{"compound": "C5Sb4", "space_group": "R3c", "method": "rVV10", "formation enthalpy [eV per atom]": 1.33}
{"compound": "TiW2Mo2C5", "space_group": "P3m1", "method": "HSE06", "remark": "doubtful: it includes the strain energy of another functional's geometry", "formation enthalpy [eV per atom]": -0.20}
{"compound": "Mg2Zn3S4Se", "space_group": "I-4m2", "method": "vdW-DF-cx", "remark": "doubtful: it includes the strain energy of another functional's geometry", "formation enthalpy [eV per atom]": -1.09}
{"compound": "W2S3Se", "space_group": "Imm2", "method": "optB88-vdW", "remark": "doubtful: it includes the strain energy of another functional's geometry", "formation enthalpy [eV per atom]": -0.71}
{"compound": "Pt6InSi", "space_group": "P4/mmm", "method": "SevenNet-0 (machine-learned potential)", "formation enthalpy [eV per atom]": -0.38}
{"compound": "AgBiO2", "space_group": "C2/m", "method": "r²SCAN", "formation enthalpy [eV per atom]": -0.81}
{"compound": "BaMgAu", "space_group": "P4/nmm", "method": "HSE06", "remark": "doubtful: it includes the strain energy of another functional's geometry", "formation enthalpy [eV per atom]": -0.52}
{"compound": "HfRu4VN6", "space_group": "P3m1", "method": "N12", "formation enthalpy [eV per atom]": 0.06}
{"compound": "Y2PtCuAl4", "space_group": "Amm2", "method": "PET-MAD-S 1.6 (machine-learned potential)", "formation enthalpy [eV per atom]": -0.79}
{"compound": "CaMgPtGe2", "space_group": "I-4m2", "method": "PBEsol", "formation enthalpy [eV per atom]": -0.66}
{"compound": "PbSnZn2Te4", "space_group": "C2/m", "method": "LDA", "remark": "doubtful: it includes the strain energy of another functional's geometry", "formation enthalpy [eV per atom]": -0.18}
{"compound": "Li3Zn", "space_group": "P4/mmm", "method": "PET-OMAD-S (machine-learned potential)", "formation enthalpy [eV per atom]": -0.07}
{"compound": "niobium diarsenide (NbAs2)", "space_group": "P6422", "method": "PET-OMat-S (machine-learned potential)", "formation enthalpy [eV per atom]": -0.26}
{"compound": "Sr3PBr3", "space_group": "Pm-3m", "method": "HSE06", "remark": "doubtful: it includes the strain energy of another functional's geometry", "formation enthalpy [eV per atom]": -2.01}
{"compound": "CrMo2Ir6Zn3", "space_group": "Cmmm", "method": "vdW-DF", "remark": "doubtful: it includes the strain energy of another functional's geometry", "formation enthalpy [eV per atom]": -0.27}
{"compound": "KCaP", "space_group": "P-62m", "method": "r²SCAN", "formation enthalpy [eV per atom]": -0.62}
{"compound": "aluminum nitride (AlN)", "space_group": "Fm-3m", "method": "N12", "formation enthalpy [eV per atom]": -1.16, "measured": "AlN (wurtzite, P63mc): formation enthalpy -318.4 kJ/mol (300 K)"}
{"compound": "Na2AgAuS2", "space_group": "P-6m2", "method": "MACE-MPA-0 (machine-learned potential)", "formation enthalpy [eV per atom]": -0.55}
{"compound": "LaYMn2Os2P4", "space_group": "C222", "method": "r²SCAN", "formation enthalpy [eV per atom]": -0.83}
{"compound": "TiSn2C3", "space_group": "P63mc", "method": "PET-MAD-S 1.6+D3(BJ) (machine-learned potential)", "formation enthalpy [eV per atom]": 0.40}
{"compound": "Ca3Hf3Sb2P4", "space_group": "P-1", "method": "optB86b-vdW", "remark": "doubtful: it includes the strain energy of another functional's geometry", "formation enthalpy [eV per atom]": -1.10}
{"compound": "MgCuZn", "space_group": "Imma", "method": "HSE06", "formation enthalpy [eV per atom]": -0.19}
{"compound": "CaSnC4N4S4", "space_group": "C2", "method": "rev-vdW-DF2", "remark": "doubtful: it includes the strain energy of another functional's geometry", "formation enthalpy [eV per atom]": -0.21}
{"compound": "Ga3Al2P3Sb2", "space_group": "Imm2", "method": "r2SCAN+D3(BJ)", "formation enthalpy [eV per atom]": -0.41}
{"compound": "gallium(III) arsenide (GaAs)", "space_group": "P63/mmc", "method": "WC", "remark": "doubtful: it includes the strain energy of another functional's geometry", "formation enthalpy [eV per atom]": -0.03, "measured": "GaAs (F-43m): formation enthalpy -71 kJ/mol, or -0.368 eV/atom (298 K)"}
{"compound": "MgCuO2", "space_group": "P4/mmm", "method": "OFR2", "formation enthalpy [eV per atom]": -1.45}
{"compound": "BeHgS2", "space_group": "Pmc21", "method": "PET-OMat-S (machine-learned potential)", "formation enthalpy [eV per atom]": -0.54}
{"compound": "LiMgSeCl", "space_group": "R3m", "method": "PBEsol", "formation enthalpy [eV per atom]": -1.49}
{"compound": "CaGaAlSe4", "space_group": "Cmcm", "method": "r2SCAN+rVV10", "formation enthalpy [eV per atom]": -1.22}
{"compound": "Sn5GeSe6", "space_group": "C2/m", "method": "PBEsol", "formation enthalpy [eV per atom]": -0.41}
{"compound": "Na2MnSnI6", "space_group": "R3", "method": "PET-OMat-S (machine-learned potential)", "formation enthalpy [eV per atom]": -0.89}
{"compound": "Be2Pb2PAs3", "space_group": "C2", "method": "MACE-MPA-0 (machine-learned potential)", "formation enthalpy [eV per atom]": -0.02}